DFT results

* La3NiSn [P63/mmc], (10-10) surface, 12.8 Å film: r²SCAN electronic DOS in a window of about ±0.2 eV centered on the Fermi energy 1.014 states/eV per atom
* CrPd4(001) surface [I4/m, tetragonal], 5.8 Å film: GGA-PBEsol (remark: not the ground state) electronic DOS in a window of about ±0.2 eV centered on the Fermi energy 1.326 states/eV per atom, spin polarisation near the Fermi level 61.78 %, largest atomic spin magnetic moment 3.241 μB
* Zr2NbTe6 [C2/m, monoclinic], two-dimensional crystal, 2 layers: rVV10 electronic DOS in a window of about ±0.2 eV centered on the Fermi energy 0.557 states/eV per atom
* Ru3CoAl4(100) surface [I4/mmm, tetragonal], 8.3 Å film: vdW-DF-cx electronic DOS in a window of about ±0.2 eV centered on the Fermi energy 0.915 states/eV per atom
* LaCoPdP2, (110) slab, about 8 Å thick ({100} on the underlying tetragonal axes), with Ru for the outermost Co: LDA electronic DOS in a window of about ±0.2 eV centered on the Fermi energy 0.691 states/eV per atom
* Mg6PtGa2 [P-62m]: HSE (remark: doubtful) electronic DOS in a window of about ±0.2 eV centered on the Fermi energy 0.295 states/eV per atom
* Ni7GaP2(100) surface [I4/mmm, tetragonal], 7.2 Å film: r²SCAN electronic DOS in a window of about ±0.2 eV centered on the Fermi energy 0.606 states/eV per atom
* YScPd2Ga2(11-20) surface [P-3m1, trigonal], 8.8 Å film: r²SCAN electronic DOS in a window of about ±0.2 eV centered on the Fermi energy 0.786 states/eV per atom
* BaSrCuGe(11-20) surface [R3m, rhombohedral], 8.6 Å film: optB88-vdW electronic DOS in a window of about ±0.2 eV centered on the Fermi energy 0.736 states/eV per atom
* Y3Ir(010) surface [Pnma, orthorhombic], 9.2 Å film: r2SCAN+SOC electronic DOS in a window of about ±0.2 eV centered on the Fermi energy 1.246 states/eV per atom
* MnNi2Al3, (110) slab, about 8 Å thick: LDA electronic DOS in a window of about ±0.2 eV centered on the Fermi energy 0.567 states/eV per atom, spin polarisation near the Fermi level -10.04 %, largest atomic spin magnetic moment 2.701 μB
* FeIr2Ni8(110) surface [C2/m, monoclinic], 10.3 Å film: HISS electronic DOS in a window of about ±0.2 eV centered on the Fermi energy 0.219 states/eV per atom, spin polarisation near the Fermi level 3.53 %, largest atomic spin magnetic moment 3.364 μB